Simulation summary

When Ru2AlGa in P4/mmm, tetragonal is calculated with DFT-PBEsol, the heat of formation is -0.48 eV per atom.
We ran PET-OMAD-S (machine-learned potential) on Sn2TaSe4Te2 in C2/m, monoclinic and found that its heat of formation is -0.36 eV per atom.
When SrGaSi in Pmmm, orthorhombic is calculated with DFT-r2SCAN, the heat of formation is -0.56 eV per atom.
When Y3Co2Zn in P4/mmm, tetragonal is calculated with MACE-MPA-0 (machine-learned potential), the heat of formation is -0.22 eV per atom.
When YFClI in R3m, rhombohedral is calculated with HSE06+D3(BJ), the heat of formation is -2.98 eV per atom.
When VWPd2 in Cmmm, orthorhombic is calculated with rMS-RPBEl, the heat of formation is -0.11 eV per atom.
When YZn2SbO6 in R3 is calculated with r2SCAN+D3(BJ), the heat of formation is -2.22 eV per atom.
When La2InTe in Cmcm, orthorhombic is calculated with BEEF-vdW, the heat of formation is -1.02 eV per atom.
When Sn5S2Se3 in I4/mmm, tetragonal is calculated with DFT-r2SCAN, the heat of formation is -0.40 eV per atom.
When CdHgZn2Se4 in P-42m is calculated with DFT-PBEsol, the heat of formation is -0.51 eV per atom.
We ran PET-OMAD-S (machine-learned potential) on Zr3TiTa4Si4 in Amm2, orthorhombic and found that its heat of formation is -0.71 eV per atom.
We ran DFT (LDA) on WReTeSe3 in Pmn21, orthorhombic (remark: doubtful: it includes the strain energy of another functional's geometry) and found that its heat of formation is -0.25 eV per atom.